SiO2 with an amorphous structure, one N2 molecule, bottleneck geometry for a single cell: centre to nearest atom of the empty glass 2.23 Å, ring composition 9 Si and 9 O, shortest guest–glass separation N···O 2.60 Å | r2SCAN+rVV10 (remark: a learned potential made the glass) | hopping distance for the barrier crossing: 6.2 angstrom | largest net atomic displacement in the glass network on barrier crossing: 0.3 angstrom | barrier height of that single hop above the higher of its two minima, at coarser numerical settings: 0.91 eV | hopping barrier for that one jump from its deeper minimum, using coarser settings: 1.19 eV
hydrogenated amorphous SiCN with 21 atomic percent hydrogen (simulated as Si46N32C26H28), reaction Si-N + HF → Si-F + H-N of one molecule with one Si-N bond, one bond of length 1.79 Å, chosen for low product energy, between the attacked Si (bound to 1 H and 3 N) and the departing N (bound to 3 Si, at 89° and 120° to the bond) | PBE0-D3(BJ) on r2SCAN+rVV10 geometries (remark: the glass is a bond-switching model; this glass's gap and easiest reactions may be those of defects; the highest of 2 saddles) | calculated Eg (Γ point, TS): 3.08 eV
cubic rocksalt (B1) Al0.67Sc0.33N with 8.33% gadolinium substitution on the cation sublattice, stress-free, Al28Sc16Gd4N48 SQS supercell, one configuration | r²SCAN (remark: the same calculation in r2SCAN+rVV10 missed its lab check) | ΔE vs. wurtzite (B4): 203.9 meV per formula unit
zincblende zinc(II) selenide, substitutional tungsten on the zinc site (WZn) | r²SCAN | Bader charge of the W atom in charge state +2: 1.38 e
Au2HfAl [Fm-3m, No. 225], cell and coordinates from the r²SCAN meta-GGA | LAK + Boltzmann transport with a constant mean free path (remark: not checked against measurements; the lattice has imaginary phonons at 295 K in one or more functionals) | relative resistivity change in a transverse magnetic field (orbital effect, averaged over three axes, B times mean free path of 100 T nm): 0.48 % | relative resistivity change in a transverse magnetic field (orbital effect, averaged over three axes, B times mean free path of 1000 T nm): 7.2 % | longitudinal orbital MR (three-axis average, field × mean free path = 100 T nm): 0.30 % | longitudinal orbital MR (three-axis average, field × mean free path = 1000 T nm): 5.6 %
Si-terminated bare CoSi2(111) surface (outermost trilayer Si-Co-Si), C atom (in CF2; bonded to 2 F, and to Si and Co of the surface) of reacted CF3 (split into CF2 (on Co and Si) and F (on Si)), θ = 0.91 nm⁻² | PBEsol ΔSCF on r2SCAN+rVV10 geometries (remark: its lab check passed, but had no case like this; other products may be lower) | C 1s XPS peak position on a Fermi-referenced binding-energy scale calibrated with one measured line: 286.74 eV
perfect crystal of CsCl-type IrAl, uniaxial tensile strain perpendicular to (111) at 0 K, no Poisson contraction or shear, minimal cell precluding slip, positive in tension | r²SCAN | axial stress at an applied strain of 18%: 34.7 GPa | axial stress at an applied strain of 21%: 35.8 GPa | axial stress at an applied strain of 24%: 36.4 GPa | axial stress at an applied strain of 27%: 36.6 GPa | axial stress at an applied strain of 28.5%: 36.6 GPa | axial stress at an applied strain of 29.25%: 36.6 GPa
amorphous Si3N4, surface groups: 4.3 NH2/nm² + 4.3 NH/nm², reaction [C2H3O2]* + TiCl4 → Cl* + [C2H3O2]TiCl3 at a full inhibitor layer of acetic acid (bound by AcOH + NH2* → C2H3O2* + NH3; 4.3 per nm²), 1.16 nm² supercell | optB88-vdW//r2SCAN+rVV10 (remark: not checked against measurements; its edge-sharing tetrahedra may be unusually reactive; one patch of a glass that a learned potential made; the slab has a lower form) | ETS relative to the separated reactants: 0.47 eV | activation energy Ea referenced to the adsorbed state: 1.53 eV | overall reaction energy, separated reactants to separated products: 0.41 eV
unsupported (112) thin film of I41/amd anatase TiO2 with a thickness of 6 metal-atom layers, O → 2 Cl substitution, 1 per 29 Å² on each side | r2SCAN on r2SCAN+rVV10 geometries (remark: not checked against measurements; these methods wrongly put other TiO2 phases below rutile) | energy relative to the bulk rutile (P42/mnm) phase and free HCl and H2O at 0 K: 133.7 meV per cation | excess energy of the underlying bulk polymorph over bulk rutile (P42/mnm): -42.5 meV per cation
surface obtained by adding 3.4 HCl units per nm² to clean Si(100) with p(2×2) dimer buckling, recoil ejection of SiCl from the surface, one run with SiCl recoiling as a unit at an initial 10.13 eV along the outward normal, bound to the surface by 3 Si–Si bonds, its Si starting 1.95 Å below the uppermost atom, 1.18 nm² supercell at 0 K | r2SCAN molecular dynamics | surface-normal KE of SiCl at 9.46 fs: 9.13 eV | surface-normal KE of SiCl at 19.58 fs: 6.96 eV | surface-normal KE of SiCl at 32.64 fs: 4.42 eV | surface-normal KE of SiCl at 47.73 fs: 3.01 eV | surface-normal KE of SiCl at 65.33 fs: 2.18 eV | surface-normal KE of SiCl at 85.13 fs: 1.47 eV
wurtzite CdS [P63mc], interstitial Mo | DD-RSH-CAM (remark: a lower state may be missing; this method missed its lab check on levels) | PL band width W(300 K) for hole capture by the +2 state: 0.54 eV
AlN (wurtzite), Ca content 8.33% and Ti content 8.33% of cation sites, (0001) film, equibiaxial strain -2%, one SQS realization, cell contents Al40Ca4Ti4N48 | LDA (remark: not checked against measurements) | basal-plane static dielectric constant at fixed strain: 9.16 | clamped static relative permittivity along the c axis: 11.43
clean Cu(111), reaction MoCl5 → MoCl4* + Cl* at a full inhibitor layer of acetic acid (bound by AcOH → C2H3O2* + ½ H2; 6.7 per nm²), less one molecule per cell,, 1.48 nm² supercell | optB88-vdW//r2SCAN+rVV10 (remark: not checked against measurements; the inhibitors move aside, over an unknown barrier; the top may be a constrained point on the way into the layer) | ETS relative to the separated reactants: -1.14 eV | shift of the transition-state energy by the inhibitor, inhibited less uninhibited surface, each at its best site: 1.30 eV
gas-phase dissociative ionization e⁻ + MnCpF → MnF⁺ + Cp + 2 e⁻ | r2SCAN-D4//ωB97X-D3(BJ) (remark: not checked against measurements) | 0 K thermochemical threshold energy: 11.22 eV
chlorine interstitial (Cl_i) in amorphous Ga-Zn oxide with Ga:Zn = 5:1, site optimized at q = -1 to chloride, Cl bound to Ga, Zn and Zn neighbors at 2.30, 2.33 and 2.81 Å respectively, εF at the CBM, Cl chemical potential from ½Cl2 | r²SCAN (remark: a learned potential made the glass; not checked against measurements; one site in one model; includes a lasting rearrangement of the glass) | defect formation energy, q = -1: -0.95 eV
amorphous Al2O3 surface with an OH density of 7.2 nm⁻², reaction O-H* + Mo(MeCp)(CO)2(NO) → O-Mo(CO)2(NO)* + MeCpH (Mo(MeCp)(CO)2(NO) = dicarbonyl(methylcyclopentadienyl)(nitrosyl)molybdenum) at a full inhibitor layer of acetylacetone (enol) (bound by Hacac + OH* → C5H7O2* + H2O; 3.6 per nm²), in-plane cell area 1.11 nm², pressure of the gas 10 Pa | transition-state theory on HSE06-D3(BJ)//r2SCAN+rVV10 (remark: not checked against measurements; a surface atom is drawn up, over an unknown barrier; an unconfirmed saddle; one patch of a glass that a learned potential made; the slab has a lower form; with estimated vibrations) | log10 of the net rate per site in s⁻¹ at 150 °C, ignoring competing reactions: -30.3 | log10 of the net rate per site in s⁻¹ at 250 °C, ignoring competing reactions: -25.0 | log10 of the net rate per site in s⁻¹ at 350 °C, ignoring competing reactions: -21.3
breakdown of CHCC already adsorbed on Co/Si-terminated CoSi(100) into CH* and C2* | harmonic transition-state theory on r2SCAN+rVV10//rev-vdW-DF2 (remark: the same calculation in rev-vdW-DF2 missed its lab check on barriers; the slab's lower magnetic state isn't used) | log10 of the rate constant of the forward reaction in s⁻¹ at 200 °C: -3.2 | log10 of the rate constant of the forward reaction in s⁻¹ at 300 °C: -0.4 | log10 of the rate constant of the forward reaction in s⁻¹ at 400 °C: 1.7 | base-10 logarithm of the per-site reverse rate constant in s⁻¹ at 300 °C and unit coverages: 2.0
reaction AlH3(N(CH3)3)* → AlH2(N(CH3)3)* + H* on Ir(111) precovered with 11.6 Al per nm², surface cell area 1.03 nm² | rev-vdW-DF2 (remark: this method missed its lab check on clean surfaces' barriers; the surface itself rearranges; the search may have missed a lower arrangement of the layer; no saddle, as the path falls straight to the products) | barrier along the proposed path, relative to the gas-phase reactant: -1.38 eV
aluminum (Al) [Fm-3m, No. 225], substitutional iodine impurity (IAl) | r2SCAN + defect scattering theory | residual resistivity per atomic percent in the dilute limit: 3.81 μΩ cm per at.%
loss of one O atom from adsorbed WO2Cl to the W(110) surface, leaving WOCl* and O* | rev-vdW-DF2 (remark: this method puts whole depositions too far uphill) | ΔEr (each adsorbed species calculated separately): -0.89 eV
zincblende boron arsenide, oxygen in an interstitial position (O(i)), zero net charge | r²SCAN (remark: rough, as an atom is too loosely held to be harmonic) | on-site force constant of O along the softest direction: 1.4 eV/Å² | middle eigenvalue of the on-site force-constant matrix of O: 10.1 eV/Å² | maximum principal value of the onsite force-constant tensor Φii of the oxygen atom: 61.6 eV/Å²
beta-Ga2O3 [C2/m], F on O's site next to a vacancy of Ga, charge -1, spin 1/2, on the Ga site with 4 O at a mean 1.84 Å and the O site with 3 Ga at a mean 1.91 Å, about Cs symmetry, nucleus: O with 4 Ga at 1.88 to 2.10 Å, 2.73 Å from the atom with the most spin, mean of 2 alike | PBEsol on HSE06 geometries | ¹⁷O isotropic hyperfine coupling constant: -2.33 MHz | A_dip(¹⁷O) (A∥ = A_iso + 2A_dip): -6.69 MHz | eQV_zz/h at the ¹⁷O nucleus: -2.18 MHz | N↑ − N↓ in the atom's Voronoi cell: 0.038 electrons
loss of one H atom from adsorbed CH3CHC to the Ru(10-15) surface, leaving CH2CHC* and H* | rev-vdW-DF2 (remark: not checked against measurements) | ΔEr (each adsorbed species calculated separately): -0.57 eV
Si0.5Ge0.5(100)-(2×1), with one H on each dimer atom, reaction Ge-H* + BCl3 → Ge-Cl* + BHCl2, 1.22 nm² cell | r2SCAN+rVV10 (remark: this method missed its lab check on barriers; one random arrangement of the alloy) | activation energy Ea referenced to the adsorbed state: 0.50 eV | ETS relative to the separated reactants: 0.21 eV
Σ97 (5 5 12)[1-10] symmetric tilt grain boundary in bcc Ta | r²SCAN (remark: may depend on the cell's size) | radius of the largest empty sphere, measured to the nearest atom center: 2.15 angstrom
AuAl2 [Fm-3m], C on Au's site | r2SCAN + defect scattering theory (remark: not checked against measurements; spin-orbit coupling would change it; another form has nearly the same energy) | residual resistivity per atomic percent in the dilute limit: 12.7 μΩ cm per at.%
polar orthorhombic (Pca21) ZrO2 with Ba on 3.12% of the cation sites and compensating vacancies on 1.56% of the O sites, (111) film at -1% biaxial strain, one quasi-random Zr31BaO63 cell, lowest unconstrained path found for polarization reversal in 32 formula units | HSE06 on r2SCAN+rVV10 geometries | calculated VBM–CBM gap (at the transition state): 5.27 eV
H interstitial near the amorphous HfO2/amorphous In2O3 interface, on the a-HfO2 side, 3.0 Å from interface 2, bonds: 1 O at charge +1, 3 Hf at charge -1, Fermi level at the valence band maximum of a-In2O3, chemical potential from H2 molecules | r²SCAN (remark: one site in one model; not converged with the cell's size; not checked against measurements) | formation energy (q = -1): 3.45 eV
B-tantalum(V) oxide [C2/c, No. 15], substitutional cerium on the tantalum site (CeTa) | DD-RSH-CAM (remark: less sure for a partly filled d or f shell; not checked against measurements) | (+1/−1) transition level above the valence band: 1.70 eV | (+1/−1) transition level below the conduction band: 3.96 eV | (−1/−2) double acceptor level above the valence band: 4.44 eV | (−1/−2) double acceptor level below the conduction band: 1.22 eV
clean Rh(111), surface Rh atom (bonded to H and 9 Rh; level with the adsorbate-free surface's top heavy atom; one of 3 alike) beside the adsorbed product of the step N2H4 → NHNH2* + H* (N2H4 dissociates at a bond to H), θ = 1.01 nm⁻² | r2SCAN+rVV10 (remark: the product may have lower forms) | rhodium–hydrogen bond length: 1.84 angstrom | smallest bond length d(Rh–Rh): 2.65 angstrom | maximum Rh–Rh bond length: 2.73 angstrom
aqueous oxidation of the Si-Si bond of SiF2-Si on an edge of a ten-atom cage cut from silicon and capped with H, as on a (100) face (a cluster model of silicon) by peracetic acid, 1 M etchant, +3 explicit H2O, multi-step oxidation | ωB97M-V/SMD//B3LYP-D4 (remark: this method missed its lab check) | gas-phase electronic contribution to the activation free energy at 25 °C: 41.9 kJ/mol | implicit solvation contribution to the free energy barrier at 25 °C: -51.0 kJ/mol | vibrational zero-point term in the activation Gibbs energy at T = 25 °C: 1.3 kJ/mol | thermal enthalpy correction to ΔG‡ (excluding ZPE) at 25 °C: 0.5 kJ/mol | entropic component of the activation free energy (−TΔS, 25 °C): 57.7 kJ/mol
gas-phase reaction HfCp(NMe2)3 + HF → HfCpF(NMe2)2 + HNMe2 | r2SCAN-D4//PBE0-D3(BJ) (remark: not checked against measurements; the reactants first form a complex; the barrier from the reactants' complex may be much higher) | one-step activation enthalpy at 298 K relative to the separated reactants: -58.8 kJ/mol